First-principles data

Calculations on Mn2Hg3Se2Te3 (#12) with GGA-PBEsol yield a calculated electronic band gap of 0.00 eV.
Calculations on MgGa6Al (#123) (at 7.5 gigapascals) with r2SCAN+rVV10 yield a calculated electronic band gap of 0.00 eV.
With HSE, we obtain for TaAg8 (#139) ((001) in-plane biaxial strain of +1.6%) a calculated electronic band gap of 0.00 eV.
Calculations on 36H-SiC (strained +4.5% in shear between [0001] and [11-20]) with HSE yield a calculated electronic band gap of 2.42 eV. Experimentally, unstrained SiC (3C) has a band gap of 2.3 eV (indirect; same value listed for 0 K and room temperature).
Calculations on Cs3RbSe2 (#122) with HSE yield a calculated electronic band gap of 2.60 eV.
Calculations on BaSr3SeTe3 (#38) ((010) in-plane biaxial strain of -2%) with mTASK yield a calculated electronic band gap of 3.32 eV.
With r²SCAN, we obtain for Ni3Co (P63/mmc) a calculated electronic band gap of 0.00 eV.
Calculations on V2TeSe6 (C2/m) with rev-vdW-DF2 yield a calculated electronic band gap of 0.00 eV.
Calculations on Pb2SnO4 (#139) with DD-RSH-CAM yield a calculated electronic band gap of 3.52 eV.
Calculations on V2Ga3Si (Fdd2) with LDA yield a calculated electronic band gap of 0.00 eV.
Calculations on In3Ga5Se5S3 (#156) ((0001) in-plane biaxial strain of +1.5%) with TASK yield a calculated electronic band gap of 1.65 eV.
Calculations on La4PbAsTe2 (#10) with HSE yield a calculated electronic band gap of 0.00 eV.
Calculations on TaAg (#129) with HSEsol yield a calculated electronic band gap of 0.00 eV.
Calculations on Al2SSeTe (#8) (using the Ga2SSeTe cell parameters) with HSE yield a calculated electronic band gap of 2.19 eV.
With HSE, we obtain for La2ZnSb4 (#115) (using the Y2ZnSb4 cell parameters) a calculated electronic band gap of 0.00 eV.
With LDA, we obtain for NbV2Pb6 (#21) a calculated electronic band gap of 0.00 eV.
With GGA-PBEsol, we obtain for Au7Cu (#139) a calculated electronic band gap of 0.00 eV.
With HSE, we obtain for L10 CoPt (#123) ((001) in-plane biaxial strain of -0.75%) a calculated electronic band gap of 0.00 eV. Experiment gives unstrained CoPt (phase not stated) a band gap of 0 eV (metallic, no gap).
Calculations on CdPb3Zn4Se8 (P3m1) with vdW-DF3-opt1 yield a calculated electronic band gap of 0.19 eV.
With rVV10, we obtain for C6H16O14 (#2) a calculated electronic band gap of 4.78 eV.
Calculations on Y4SnPTe2 (#74) (C2/m configuration, 62% heteroatomic pairs) with HSEsol yield a calculated electronic band gap of 0.00 eV.
With PBEsol+DMFT, we obtain for VTe2 (#187) a calculated electronic band gap of 0.00 eV.
With HISS, we obtain for FePtNi14 (#38) a calculated electronic band gap of 0.00 eV.
With HSE, we obtain for Ta2Mn4GeSi (#123) (remark: doubtful: it relaxed to a cell whose proportions differ from the given one's by over 8%) a calculated electronic band gap of 0.00 eV.